Computed values

Q: What does ωB97M-V/SMD//B3LYP-D4 give for Si–C bond breaking by HF₂⁻ ions in aqueous solution for Si(OH)₃–C₂H₅, a cluster model of an unexposed or plasma-treated low-k dielectric film (3 further explicit waters, etchant at 1 mol/L, associative path) (remark: this method missed its lab check)?
A: The reactant complex (RC) electronic energy relative to infinitely separated reactants is -62.7 kJ mol⁻¹, the electronic energy of the first transition state (Si-F bond formation) relative to the separated reactants is 1.5 kJ mol⁻¹, the electronic energy of INT (adduct) relative to infinitely separated reactants is -22.2 kJ mol⁻¹, the relative electronic energy of transition state 2 (Si-C scission and H transfer, separated reactants as zero) is 93.5 kJ mol⁻¹ and the ΔE_elec of the product complex vs. separated reactants is -159.2 kJ mol⁻¹.

Q: What does PBE0-D3(BJ)//ωB97X-D3(BJ) give for the reaction of NbCl₃I₂ with HI to form NbCl₂I₃ and HCl in the gas phase (remark: the same calculation in ωB97M-V missed its lab check on activation energies)?
A: The activation enthalpy ΔH‡ at 298 K for the singlet pathway from isolated reactants is 12.7 kJ mol⁻¹.

Q: What does CCSD(T)//ωB97X-D3(BJ) give for the gas-phase dissociative ionization e⁻ + GeMe3Et → GeMe3⁺ + C2H5 + 2 e⁻ (remark: not checked against measurements)?
A: The 0 K thermochemical threshold energy is 9.67 eV.

Task: estimate the HSE06-D3(BJ)//r2SCAN+rVV10 result for the etch step (*O)(*Si)(*SiCl)SiCl + Cl(g) → (*O)(*SiCl)SiCl2 + *Si• (Cl• breaking the Si-Si back bond; O inserted in one of its back bonds) on Si(100)-(2×1) surface with every surface dimer terminated by one Cl per atom (1.18 nm² cell) (remark: not checked against measurements; without the halogen atom's spin-orbit coupling).
Answer: reactant adsorption energy before reaction (negative means binding) -0.18 eV and reaction energy referenced to the separated reactants -2.01 eV

Task: estimate the r2SCAN+rVV10 result for the point defect Gd_Bi in BiSbTe₃ (P2/m) (an ordered alloy).
Answer: minimum Gd–Te interatomic distance in charge state 0 3.10 Å and off-centre displacement of the Gd atom at charge 0 0.14 Å

Task: estimate the r²SCAN result for a Ga atom (bonded to 6 O; 3.47 Å from the defect) at an O vacancy holding one H (charge +1; as H on metal; the missing O was bonded to 3 Ga; nearest metals Ga at 1.6 Å, Ga at 2.8 Å, Ga at 3.0 Å, Ga at 3.1 Å and Ga at 3.3 Å) in non-crystalline Ga₂O₃ (remark: not checked against measurements; a learned potential made the glass; without the cell's charged background, about 0.2 eV higher per unit of positive charge; with the core hole its sign may differ).
Answer: Ga 1s binding energy shift without final-state effects, relative to the Ga average in the defect-free film -0.59 eV and Ga 1s binding energy shift in the initial-state approximation, relative to the same atom without the defect 0.01 eV

Task: estimate the transition-state theory on r2SCAN+rVV10 result for a Re adatom on Ir(100) (remark: this method missed its lab check on barriers).
Answer: single-path hopping rate in the most favorable direction at 25 °C 1.2e-15 s⁻¹, single-path hopping rate in the most favorable direction at 100 °C 3.8e-10 s⁻¹, single-path hopping rate in the most favorable direction at 250 °C 0.00071 s⁻¹ and single-path hopping rate in the most favorable direction at 400 °C 2.1 s⁻¹

Q: What does PBE0-D3(BJ)/SMD//B3LYP-D4 give for Si-Cl hydrolysis of Si(SiH₃)₃-Cl by H2O (halogen-etched Si cluster model, aqueous) (1 further explicit water, in pure water, direct path with no adduct) (remark: this method missed its lab check)?
A: The Gibbs energy change ΔG for forming the prereaction complex from the separated reactants at 25 °C is 24.4 kJ mol⁻¹ and the G_rel of the product complex (25 °C, reference: infinitely separated reactants) is 32.1 kJ mol⁻¹.

Task: estimate the HSE result for a Ga atom (bonded to 4 O at 1.89 to 2.01 Å and 1 F at 1.95 Å; bonded to the added F; 1.1 Å into the amorphous In3GaZn2O8 from the interface) at an O vacancy with added 2 F (charge 0; 0.7 Å into the amorphous In3GaZn2O8 from the interface) in a stack of amorphous Al2O3 on amorphous In3GaZn2O8 (remark: one small model of the interface).
Answer: q_IAO(Ga) in the ground state 1.09 e

Q: What does r2SCAN+rVV10 give for the band of the umbrella of CH3 bonded to Si (2 modes per cell) at the reacting site after the step O-H* + SiMe3(OEt) → O-SiMe2(OEt)* + CH4 on amorphous SiO2 with 4.1 OH per nm² (1.5 nm² cell) (remark: such values missed their lab check in r2SCAN+rVV10; one small patch, and a learned potential made the glass; the product may have lower forms)?
A: The harmonic vibrational frequency (intensity-weighted average) is 1280 cm-1 and the ω_harm (D in place of H) is 1023 cm-1.

Task: estimate the r²SCAN result for C_i near SiO₂ on polar-face 4H-SiC (model 3) (1.5 Å into the 4H-SiC from interface 1, the Si face, (0001), of 4H-SiC against SiO2, bonded to 2 C + 1 Si at charge +2, bonded to 1 C + 3 Si at charge -2) (remark: one site in one model; one charge is only metastable; its depth differs with its charge; the same calculation in HSE06 missed its lab check).
Answer: thermodynamic transition level ε(-1/-2) relative to the 4H-SiC valence band maximum 2.66 eV

Q: What does r2SCAN+rVV10 give for t-PbZr₀.₅Ti₀.₅O₃(001) (space group P4mm) between Ir-terminated IrAl(001) electrodes in short circuit (16 cation planes thick, ending in (Zr,Ti)O2 below and PbO above, ordered alloy, CsCl-type IrAl strained to fit the film, abrupt single-domain model, polarized away from the top interface, at the interface that the polarization points toward) (remark: not checked against measurements; the electrode is strained by up to 5.7%)?
A: The number of contacts from film Zr to electrode Ir, normalized by interface area is 12.6 per nm², the closest Zr(film)···Ir(electrode) contact is 2.75 Å, the average length of interfacial contacts between Zr atoms of the film and Ir atoms of the electrode is 2.76 Å, the number of contacts from film Zr to electrode Al, normalized by interface area is 3.1 per nm², the closest Zr(film)···Al(electrode) contact is 3.35 Å and the average length of interfacial contacts between Zr atoms of the film and Al atoms of the electrode is 3.35 Å.

Task: estimate the r2SCAN+rVV10//rev-vdW-DF2 result for the elementary step cyclo[CH₂CHCHCH₂CHCHCHCH]* → cyclo[CH₂CHCHCHCHCHCHCH]* + H* on the Rh(100) surface (remark: the same calculation in rev-vdW-DF2 missed its lab check).
Answer: reaction barrier measured from the adsorbed reactant 0.58 eV and transition-state energy referenced to the vapor-phase reactant -3.74 eV

Task: estimate the HSE result for V_O-La_Al in α-alumina (net spin 1 μB at charge +1 and 0 μB at charge 0).
Answer: mass-weighted displacement ΔQ between charge states +1 and 0 2.01 amu^½ Å and maximum displacement of any atom between the q = +1 and q = 0 geometries 0.18 Å

Q: What does r²SCAN give for La at the coincidence interface of Cu(111) with N-terminated TiN(111) (one solute atom per 0.66 nm², matched at 4:3 surface cells, rotated by 30°, TiN strained by -2.4% and -2.4%) (remark: not checked against measurements; an idealized interface, with no sites tried inside the TiN; may depend strongly on the coverage; the two sides sheared, so it depends on the coverage)?
A: The impurity segregation energy from substitutional solution in bulk copper, energetically most favourable site (negative if bound) is -1.94 eV.

Q: What does B3LYP-D4/C-PCM give for the second intermediate in the aqueous oxidation of the Ge-Si bond of Ge(OH)2F-SiH3 (a cluster model of SiGe) by HO2⁻ (3 further explicit waters, etchant at 1 mol/L, multistep oxidation; at this point: with the bond whole)?
A: The Ge–Si_LG distance (LG: leaving group) is 2.765 Å.

Task: estimate the HSE06 on r2SCAN geometries result for a Zn atom (bonded to 4 O; 3.86 Å from the defect) at an O vacancy holding one H (charge -1; as H on metal; the missing O was bonded to 2 Ga and 1 Zn; nearest metals Zn at 1.8 Å, Ga at 1.9 Å, Ga at 2.1 Å, Zn at 2.7 Å and Ga at 3.4 Å) in amorphous Ga-Zn oxide (Ga:Zn = 1:2) (remark: such values missed their lab check; a learned potential made the glass; metals trap two of the electrons, and in HSE06 such forms are almost never as stable as charge +1).
Answer: C_Q(⁶⁷Zn) 18.5 MHz

Task: estimate the RPBE on rescaled r2SCAN geometries result for the V_Hf–N complex in hafnium diboride (HfB₂) (P6/mmm) (remark: not checked against measurements).
Answer: log10 of the vacancy concentration per host atom required to trap 50% of the N at 100 °C -15.7, log10 of the vacancy concentration per host atom required to trap 50% of the N at 400 °C -9.1 and log10 of the vacancy concentration per host atom required to trap 50% of the N at 800 °C -6.0

Q: What does rev-vdW-DF2//r2SCAN+rVV10 give for the ligand transfer F* + Ga(CH3)3 → CH3* + GaF(CH3)2, which hands CH3 to a top La atom (originally bonded to 9 F) on (0001) LaF₃ surface (1.33 nm² cell) (remark: not checked against measurements; the ligand ends on another atom)?
A: The reaction energy from the separated reactants to the separated products is 1.60 eV and the desorption energy of the gaseous reaction product is 0.80 eV.

Q: What does r2SCAN+rVV10 give for the reaction Al-O + NH3 → Al-NH2 + H-O of one molecule with one Al-O bond in glassy Al₂SiO₅ (at one 1.72 Å bond picked for a low transition state and for a low product, with the attacked Al bonded to 4 O, and the leaving O to 2 Al at an angle of 169° to the bond) (remark: this method missed its lab check on reaction energies; a learned potential made the glass; other bonds change too; the search is unsure in glasses with a metal; the attacked bond doesn't fully break)?
A: The ΔrE relative to the infinitely separated molecule and glass, negative if exoergic is -1.21 eV.

Task: estimate the ωB97M-V/SMD//B3LYP-D4 result for the intermediate in the aqueous cleavage of the Si-F bond of Si(OH)3-F by water (no further explicit waters, etchant at 1 mol/L, associative path; at this point: adduct).
Answer: Si(central)–F(leaving) Wiberg index 0.54, charge of the central Si in Knizia's intrinsic atomic orbital scheme 1.95 e and q_IAO(leaving F) -0.63 e

Task: estimate the HSE06-D3(BJ) on r2SCAN+rVV10 geometries result for an α-In₂Se₃-type In₂S₃ bilayer with the fourfold sides facing outward, sliding AbBcA BaCcB → AbBcA CbAaC (under a vertical pressure of 8 GPa, sites lettered from the bottom, anions in capitals) (remark: not checked against measurements; a layer's own planes slip at some shifts, so it may keep its form only by symmetry).
Answer: change in the vacuum-to-vacuum electric potential difference, top minus bottom 18.2 mV and switchable 2D polarization (half the absolute change in out-of-plane dipole moment per unit area) 0.080 pC/m

Task: estimate the RPBE//r2SCAN+rVV10 result for the reaction Br* + H* → HBr(g) (recombinative desorption) at an adatom and the nearest rest atom (Ge-Br and Ge-H) on otherwise bare Ge(111) (2×2) adatom surface (1.66 nm² cell) (remark: not checked against measurements).
Answer: ΔE_rxn (separated products) 1.15 eV

Task: estimate the GGA-PBEsol result for the band of the Ru-O stretch of O bonded to three Ru and Si (one mode per cell) at the reacting site after the step SiMe3(NMe2) → SiMe3* + NMe2* on p(2×2)-O on Ru(0001) at a quarter monolayer in hcp hollows (1.0 nm² cell) (remark: not checked against measurements; the product may have lower forms).
Answer: absolute IR intensity A per cell (E-field perpendicular to the surface) 0.0 km/mol